Within optB88-vdW//rev-vdW-DF2, the conversion of surface-bound HCOOH to surface-bound CHOH and one O adatom on Ru(0001) with acac preadsorbed at an areal density of 2.5 nm⁻² (1.59 nm² cell, acac: acetylacetonate) (remark: the same calculation in rev-vdW-DF2 missed its lab check on clean surfaces' barriers) is found to have an activation energy (Ea) relative to the adsorbed reactant state of 0.70 eV and an activation energy of the reverse reaction from the separately adsorbed products of 1.47 eV.
Within RPBE//rev-vdW-DF2, the reaction Ti(N(CH3)2)2Cl2* → Ti(N(CH3)2)Cl2* + N(CH3)2* on Al-terminated Al3Ti(110) precovered with 2.9 CH3CH(CH2)CH3 per nm² (1.4 nm² cell) (remark: the layer rearranges into a higher form than its reference, and a lower one may exist; the search may have missed a lower arrangement of the layer; the reactant is unbound in this method, so this means little) is found to have an activation energy (Ea) relative to the adsorbed reactant state of 0.64 eV.
the step Rh(acac)3* → Rh(acac)2* + acac* on the (211) face of rhodium precovered by 1.1 acetylacetonate adsorbates per nm² (1.78 nm² cell, acac: acetylacetonate) was studied in rev-vdW-DF2 (remark: this method missed its lab check on clean surfaces' barriers; DFT didn't follow the whole path), where its activation energy (Ea) relative to the adsorbed reactant state equals 1.38 eV.
Hf(NH3)Cl3* dissociation to Hf(NH3)Cl2* + Cl* on the HfN(100) surface exposing both Hf and N was studied in r2SCAN+rVV10//rev-vdW-DF2 (remark: the same calculation in rev-vdW-DF2 missed its lab check), where its activation energy (Ea) relative to the adsorbed reactant state equals 0.39 eV.
the surface reaction SiH2I2(ads) → SiH2I(ads) + I(ads) on Co/Si-terminated CoSi(100) with 13.7 Si adatoms per nm² (in-plane cell area 1.17 nm²) was studied in optB88-vdW//rev-vdW-DF2 (remark: the same calculation in rev-vdW-DF2 missed its lab check on clean surfaces' barriers), where its activation energy (Ea) relative to the adsorbed reactant state equals 0.37 eV, its activation energy of the reverse reaction from the separately adsorbed products equals 1.62 eV and its ETS − E(gas-phase reactant) equals -0.34 eV.
Within rev-vdW-DF2, CH3C(CH3)NCH(ads) → CH3C(CH3)N(ads) + CH(ads) on NiAl(100) with Al termination (remark: this method missed its lab check; a structure isn't fully relaxed) is found to have an activation energy (Ea) relative to the adsorbed reactant state of 0.91 eV.
the formation of CH* and H* from adsorbed CH2 on (010)-oriented ScSi with Sc/Si surface termination (Miller indices for c < a < b) was studied in optB88-vdW//rev-vdW-DF2 (remark: the same calculation in rev-vdW-DF2 missed its lab check), where its activation energy (Ea) relative to the adsorbed reactant state equals 0.93 eV.
Within RPBE//rev-vdW-DF2, the surface reaction SiH2I2* → SiH2I* + I* over Si-terminated CoSi2(111) with a preadsorbed I density of 6.3 per nm² (in-plane cell area 1.12 nm²) (remark: the layer has a lower arrangement that the search missed; a lower path may have been missed; the reactant is unbound in this method, so this means little) is found to have an activation energy (Ea) relative to the adsorbed reactant state of 1.83 eV.